Calculated properties

adsorbate-free Mo (110) facet, surface Mo atom (bonded to 10 Mo, and to 2 F of the adsorbate; level with the adsorbate-free surface's top heavy atom; one of 2 alike) beside reacted SF4 (split into S (on Mo) and 4 × F (on Mo)), adsorbed at a surface density of 0.89 × 10¹⁴ per cm² by r2SCAN+rVV10 (remark: other products may be lower) → minimum bond distance r_min(Mo–Mo) 2.61 Å, largest bond length d(Mo–Mo) 3.24 Å, shortest Mo(surface)–F(adsorbate) bond length 2.28 Å, longest surface–adsorbate Mo–F bond 2.29 Å